At the r2SCAN meta-GGA level, ZrS (P4/nmm) shows a density of states within about 0.2 eV of the Fermi level of 0.656 states/eV per atom.

At the optB88-vdW level, Ti3Pb (P63/mmc, #194) shows a density of states within about 0.2 eV of the Fermi level of 1.272 states/eV per atom.

At the HSE06 hybrid DFT level, NbTaMo4 (Cmm2, #35) shows a density of states within about 0.2 eV of the Fermi level of 0.436 states/eV per atom.

According to r2SCAN meta-GGA, CaLaSe2 (P4/mmm, #123) has a density of states within about 0.2 eV of the Fermi level of 0.331 states/eV per atom, a mean Fermi velocity of 7.206 10⁵ m/s, a shear modulus (Hill average) of 36.84 GPa, a Young's modulus (Hill average) of 92.43 GPa, an elastic constant C11 of 110.4 GPa and an elastic constant C12 of 61.36 GPa.